interstitial C at the 104° (2 3̄ 5)/(1̄ 0 1̄) asymmetric grain boundary in MnP-type NiSi, stability rank 76 (of 147 sites, from the most stable down) by ML interatomic potential, 0.79 solute atoms per nm² of area
functional: r2SCAN
remark: may depend on the cell's size
shortest C–Si interatomic distance: 1.82 Å
Bader partial charge on the C solute: -2.13 e
volume of the C solute's Voronoi cell: 8.2 Å³

tetragonal Al₄Ca (space group I4/mmm, No. 139)
functional: PBEsol
lattice parameter a: 4.2968 Å
lattice parameter c: 11.2075 Å
expt.: a = 4.36 Å (BaAl4 type)

H added to a Zn vacancy near the interface of amorphous HfO₂ on amorphous InGaZn₄O₇, 2.2 Å deep in a-InGaZn₄O₇, measured from interface 1
functional: r2SCAN
remark: one site in one model; shallow levels aren't counted; the passivant doesn't stay bonded at the defect; the defect moves or rebonds away from this site; includes a wider rearrangement of the stack; its depth differs with its charge
stable charge state at the a-InGaZn₄O₇ VBM: 2 e
stable defect charge for the Fermi level at the bottom of the conduction band of amorphous InGaZn₄O₇: -1 e

the gas-phase dissociative electron attachment e⁻ + GeMe → Ge⁻ + CH3
functional: PBE0-D3(BJ)//ωB97X-D3(BJ)
remark: not checked against measurements
reaction threshold energy from thermochemistry at 0 K: 1.28 eV

H-covered Ge(001)-2×1, reaction H* + H* → H2(g) (recombinative desorption) with one atom from each of two neighbouring top atoms that aren't dimerised (GeH-H and SnH-H), periodic surface cell, 2.56 nm²
functional: r2SCAN+rVV10
remark: this method missed its lab check on barriers; a lower path may exist
activation energy: 1.67 eV
reverse barrier from the adsorbed products: 1.97 eV

amorphous Ga-Zn mixed oxide with a molar Ga-to-Zn ratio of 5:1, Ga atom (neighbours O at 1.75, 1.78 and 1.82 Å; nearest metal Ga at 3.01 Å; 2.43 Å from the defect) at an O vacancy (charge +2; the missing O was bonded to 2 Ga and 2 Zn; nearest metals Ga at 2.2 Å, Ga at 2.4 Å, Zn at 2.5 Å, Zn at 2.7 Å and Ga at 3.0 Å)
functional: r2SCAN
remark: such values missed their lab check; a learned potential made the glass; includes a lasting rearrangement of the glass
⁷¹Ga C_Q: 59.1 MHz
electric field gradient asymmetry parameter: 0.49

near-interfacial O_i defect in an a-Al₂O₃/a-InGaZnO₄ stack, inside the amorphous Al₂O₃ film, 5.0 Å off interface 2, 0 state bonded to 2 aluminum and 1 oxygen, -2 state bonded to 3 aluminum
functional: HISS
remark: one site in one model; a metastable level in HSE06; not converged with the cell's size; the same calculation in HSE06 missed its lab check
defect level (0/-1) above EV of a-InGaZnO₄: 3.09 eV
defect level (-1/-2) above EV of a-InGaZnO₄: 2.31 eV

amorphous In-Ga-Zn-O (In:Ga:Zn = 2:1:1), In atom (bonded to 6 O; 3.92 Å from the defect) at an O vacancy (charge 0; the missing O was bonded to 2 In, 1 Ga and 1 Zn; nearest metals Zn at 1.4 Å, In at 2.3 Å, In at 2.4 Å, Ga at 2.4 Å and Zn at 3.5 Å)
functional: r2SCAN
remark: such values missed their lab check, which had only other elements; a learned potential made the glass; it may ionize in a larger cell
¹¹⁵In quadrupolar coupling constant C_Q: 345 MHz
electric field gradient asymmetry parameter: 0.85

vacancy-compensated Ba-doped Pca2₁ ZrO₂, Ba on 3.12% of cation sites and vacancies on 1.56% of O sites, biaxially strained (+3%) (111) film, single Zr₃₁BaO₆₃ SQS, coherent polarization reversal through the tetragonal structure
functional: r2SCAN+rVV10
remark: not checked against measurements; the tetragonal structure is distorted; the reversed state isn't stable
barrier for reaching the tetragonal structure: 13.2 meV per formula unit

a-InGaZnO (In:Ga:Zn = 1:3:2) with one O atom replaced by F, O site with d(O–Ga) = 1.79 Å, d(O–Zn) = 1.94, 2.10 Å and d(O–In) = 2.41 Å in the defect-free cell, εF at CBM, μ = ½E(F₂) and ½E(O₂)
functional: HISS
remark: a learned potential made the glass; not checked against measurements; one site in one model; the ion has left its site, so it's more like an interstitial near a neutral vacancy
formation energy at charge -1: -0.11 eV

Cu_Al defect 5.5 Å beneath the Al-terminated (110) surface of γ-TiAl, planes indexed using the cell with four atoms
functional: BEEF-vdW on rescaled rev-vdW-DF2 geometries
remark: the same calculation in rev-vdW-DF2 missed its lab check on pure metals
Cu-for-Al substitution energy vs. solid copper and aluminum: 0.73 eV

monoclinic HfO₂ (space group P2₁/c, No. 14), Hfᵢ center, charge +1, spin 1/2, about C1 symmetry, nucleus: O with 5 Hf at 2.15 to 2.47 Å and 1 O at 2.43 Å, 2.47 Å from the atom with the most spin
functional: HSE06
¹⁷O HFC principal value Aii (lowest in magnitude): -12.5 MHz
oxygen-17 hyperfine interaction tensor eigenvalue with the middle absolute value: -13.6 MHz
largest-magnitude principal value of the ¹⁷O hyperfine tensor: -16.7 MHz
core correction A1c to the ¹⁷O Fermi-contact hyperfine coupling: 0.15 MHz

tetragonal (P42/nmc) Hf0.5Zr0.5O2 with Ge on 3.12% of the cation sites and uncompensated vacancies on 1.56% of the O sites, stress-free, one quasi-random Zr16Hf15GeO63 cell
functional: PBEsol
remark: the same calculation in r2SCAN+rVV10 missed its lab check; functionals disagree widely
average low-frequency dielectric constant at constant strain: 71.8
minimum principal static dielectric constant (clamped, constant strain): 20.5
intermediate principal value of the clamped static dielectric tensor: 80.2
highest principal component of the static clamped-strain permittivity: 114.7

Cl⁺ fragment ion production via e⁻ + SiFCl₂Br → SiFClBr + Cl⁺ + 2e⁻ in the gas phase
functional: r2SCAN-D4//ωB97X-D3(BJ)
remark: not checked against measurements
reaction threshold energy from thermochemistry at 0 K: 17.64 eV

clean W(110), one impact of a neutral 25 eV Ar atom, incident perpendicular to a 0 K slab, targeted 0.1 Å from the middle of the widest opening between the top atoms, undeflected path passing 1.57 Å from one top W atom and 1.73 Å from another, depths positive below and negative above the uppermost host atom
functional: r2SCAN molecular dynamics
remark: one trajectory, not a mean
projectile depth after 57.6 fs: -0.43 Å
projectile depth after 76.3 fs: -1.05 Å
projectile depth after 90.8 fs: -1.71 Å
projectile depth after 117.9 fs: -3.00 Å
projectile depth after 131.3 fs: -3.65 Å

gas-phase reaction Hf(CH2tBu)(NMe2)3 → Hf(NMe2)3 + CH2tBu
functional: a collision-limit estimate on CCSD(T)//PBE0-D3(BJ)
remark: not checked against measurements
log10 of the upper-bound first-order rate constant (s⁻¹) in the high-pressure limit at 200 °C: -14.9
log10 of the upper-bound first-order rate constant (s⁻¹) in the high-pressure limit at 300 °C: -8.7
log10 of the upper-bound first-order rate constant (s⁻¹) in the high-pressure limit at 400 °C: -4.3

β-Si₃N₄, Hᵢ center, charge +1, atom: Si with 4 N at 1.71 to 1.83 Å, 2.2 Å from the defect
functional: r2SCAN ΔSCF
remark: such values missed their lab check; the frozen core may make Si's shifts 10 to 20% too large
Si 2p XPS chemical shift relative to the defect-free host: 0.91 eV
initial-state contribution to the Si 2p core-level shift relative to the perfect crystal: 0.92 eV
final-state term of the Si 2p CLS (referenced to the defect-free bulk): -0.01 eV

gaseous PF5, name: phosphorus pentafluoride
functional: ωB97X-D3(BJ)
E_ZPE: 0.462 eV
lowest vibrational frequency in the harmonic approximation: 173 cm-1
harmonic wavenumber of the highest-frequency mode: 1024 cm-1

CrB-type ScSi, axis convention c < a < b
functional: r2SCAN + Boltzmann transport with electron-phonon scattering
remark: this method missed its lab check
electron-phonon resistivity at 295 K along [100]: 46.8 μΩ cm
ρb(295 K), phonon-limited: 29.6 μΩ cm
ρph along the c axis at 295 K: 8.73 μΩ cm
electron-phonon resistivity ρe-ph at 295 K (inverse of the orientationally averaged conductivity): 17.7 μΩ cm
electron mean free path at 295 K, ρλ/ρph: 8.97 nm

amorphous In-Ga-Zn-O (In:Ga:Zn = 2:2:1), O atom (of a hydroxyl; neighbours Zn at 2.08 Å (which has 4 O), Zn at 2.08 Å (5 O), In at 2.18 Å (5 O); H at 0.988 Å; 0.99 Å from the defect) at interstitial H (charge +1; as a hydroxyl; nearest metals Zn at 2.5 Å, Zn at 2.6 Å, Ga at 2.7 Å, In at 2.7 Å and In at 2.9 Å)
functional: HSE06 on r2SCAN geometries
remark: such values missed their lab check; a learned potential made the glass
¹⁷O QCC (C_Q): -5.12 MHz
electric field gradient asymmetry parameter: 0.79

C₂H₂ adsorbate on a Mo/Si-terminated (110) slab of tetragonal MoSi₂
functional: rev-vdW-DF2
ΔZPVE on adsorption: 0.11 eV
adsorbate net charge from Bader charge analysis: -1.67 e
work-function difference between the surface with and without the adsorbate, one adsorbate per 1.25 nm²: -0.12 eV
largest harmonic frequency of the adsorbed species: 3029 cm-1

otherwise H-terminated Si(110), reaction SiH3CH3(g) → SiH2CH3* + H* (dissociative adsorption) at two bonded surface atoms (bare Ge and bare Ge), periodic surface cell, 1.25 nm²
functional: transition-state theory on rev-vdW-DF2//r2SCAN+rVV10
remark: r2SCAN+rVV10 missed its lab check on barriers
log10 k (s⁻¹) for barrier crossing from the adsorbed state, 800 °C: 8.3
log10 k (s⁻¹) for barrier crossing from the adsorbed state, 1000 °C: 8.9

reaction Mo(CH3C(CH2)(CH3)N)* → Mo* + CH3C(CH2)(CH3)N* on Mo/N-terminated β-Mo2N(001)
functional: harmonic transition-state theory on optB88-vdW//rev-vdW-DF2
remark: the same calculation in rev-vdW-DF2 missed its lab check on barriers; the barrier may be too low, as DFT didn't follow the whole path
log10 of the forward rate coefficient in s⁻¹ at 200 °C: 2.9
log10 of the forward rate coefficient in s⁻¹ at 300 °C: 4.7
log10 of the forward rate coefficient in s⁻¹ at 400 °C: 5.9
log₁₀(k_−1/s⁻¹), reverse step, per site with θ = 1 for each reacting adsorbate, T = 300 °C: 6.6

amorphous Ga-Zn mixed oxide with a molar Ga-to-Zn ratio of 1:1, O atom (neighbours Ga at 1.78 Å (which has 4 O), Ga at 1.82 Å (3 O); 3.84 Å from the defect) at an O vacancy holding one H (charge -1; as H on metal; the missing O was bonded to 2 Ga and 2 Zn; nearest metals Zn at 1.9 Å, Ga at 2.1 Å, Ga at 2.1 Å, Zn at 2.2 Å and Zn at 3.2 Å)
functional: r2SCAN ΔSCF
remark: not checked against measurements; a learned potential made the glass; metals trap two of the electrons, and in HSE06 such forms are almost never as stable as charge +1; without the cell's charged background, about 0.2 eV higher per unit of positive charge
XPS chemical shift ΔEb of the O 1s level relative to its mean in the defect-free film: -1.22 eV